Crystal; Symmetry; System; Theory; Remark; Result
γ-potassium nitrate; -; -; r2SCAN; -; theoretical nonpolar reference bandgap 3.66 eV
tetragonal MgIn2GeN4; I-42m; holes; HSE06 + SOC; -; maximum power factor divided by relaxation time at room temperature with a Seebeck coefficient magnitude of at least 100 μV/K 16 ×10¹⁰ W/(m K² s)
zinc silicate-I; -; temp. 600 K; r2SCAN; -; "median mean free path of heat-carrying phonons 29 nm; median group velocity of heat-carrying phonons 2.7 km s⁻¹; median τ of heat-carrying phonons 8.7 ps"
monoclinic nickel phosphorus triselenide; C2/m; temp. 600 K; r2SCAN+rVV10; -; "median mean free path of heat-carrying phonons 35 nm; median group velocity of heat-carrying phonons 2.6 km s⁻¹; median τ of heat-carrying phonons 11 ps"
Pb5ZrTi4O15; Cmm2; -; r2SCAN; -; highest polar longitudinal optical phonon frequency 835 1/cm
tetragonal AgInGeTe4; I-4; holes; r2SCAN + SOC; The undoped crystal's own electrons and holes change the coefficient by 10 μV/K or more up to 10¹⁸ per cm³ at 900 K, and the second set's often at heavier doping and lower temperature too. Those values hang on the gap, and on giving electrons and holes the same relaxation time. r2SCAN usually makes a gap too narrow. HSE06 gives these bands a gap of 1.10 eV; "Seebeck coefficient at 600 K and a carrier concentration of 1e+18 cm⁻³ 556 μV K⁻¹; Seebeck coefficient at 600 K and a carrier concentration of 1e+19 cm⁻³ 363 μV K⁻¹; Seebeck coefficient at 600 K and a carrier concentration of 1e+20 cm⁻³ 186 μV K⁻¹; Seebeck coefficient at 600 K and a carrier concentration of 1e+21 cm⁻³ 73 μV K⁻¹"
orthorhombic BaNdGaO4; P212121; -; r2SCAN; -; "Ga a-axis RMS displacement at 298 K 0.066 angstrom; u_rms(Ga) along b at 298 K 0.073 angstrom; Ga c-axis RMS displacement at 298 K 0.063 angstrom; O a-axis RMS displacement at 298 K 0.092 angstrom; u_rms(O) along b at 298 K 0.097 angstrom; O c-axis RMS displacement at 298 K 0.092 angstrom"
monoclinic SnTaNbO6; Cm; n-type carriers; r2SCAN + SOC; -; "Seebeck coefficient at 900 K and a carrier concentration of 1e+18 cm⁻³ -715 μV K⁻¹; Seebeck coefficient at 900 K and a carrier concentration of 1e+19 cm⁻³ -517 μV K⁻¹; Seebeck coefficient at 900 K and a carrier concentration of 1e+20 cm⁻³ -321 μV K⁻¹; Seebeck coefficient at 900 K and a carrier concentration of 1e+21 cm⁻³ -142 μV K⁻¹"